DFT results

Na–Br pair (neutral atoms, isolated), head-on approach along the lowest potential curve found, at the stated c.m. energy by scalar-relativistic CCSD(T) (remark: not checked against measurements) → minimum approach distance at an energy of 1000 eV 0.460 Å, minimum approach distance at an energy of 3000 eV 0.3026 Å
Br–Re pair (neutral atoms, isolated), head-on approach along the lowest potential curve found, at the stated c.m. energy by scalar-relativistic Hartree-Fock (remark: not checked against measurements; lacks spin-orbit coupling, which matters here) → minimum approach distance at an energy of 1 eV 1.991 Å, minimum approach distance at an energy of 3 eV 1.894 Å, minimum approach distance at an energy of 10 eV 1.700 Å, minimum approach distance at an energy of 30 eV 1.464 Å, minimum approach distance at an energy of 100 eV 1.179 Å